Simulation summary

formula, space group, method, net magnetic moment μ [μB per atom]
Hg3TiMoO2F8, "P1, #1", r2SCAN, 0.00
Ba2IrPdI, P-6m2, r2SCAN+rVV10, 0.00